Calculations on SiH2(NEt2)2 adsorbed on bare Ru(0001) (coverage 0.63 per nm², intact) with r²SCAN+rVV10 (remark: this method missed its lab check; at best metastable, as a reacted form is lower in r2SCAN+rVV10) yield an adsorption energy (negative if bound) of -1.58 eV.
With vdW-DF2, we obtain for HNEt2 adsorbed on bare Ir(111) (0.98 intact molecules per nm²) (remark: the same calculation in r2SCAN+rVV10 missed its lab check) an adsorption energy (negative if bound) of -1.09 eV.
With rev-vdW-DF2//r²SCAN+rVV10, we obtain for HfBr4/a-HfO2 with 6.7 surface OH groups per nm² (0.84 intact molecules per nm²) (remark: not checked against measurements; one small patch, and a learned potential made the glass) an adsorption energy (negative if bound) of -2.35 eV.
With r²SCAN+rVV10//rev-vdW-DF2, we obtain for CH3NCH2* on mixed Ru/Si-terminated RuSi(110) (CsCl structure) (remark: the same calculation in rev-vdW-DF2 missed its lab check) an adsorption energy (negative if bound) of -1.37 eV and a formation energy (against CH4(g), NH3(g) and H2(g)) of 2.12 eV.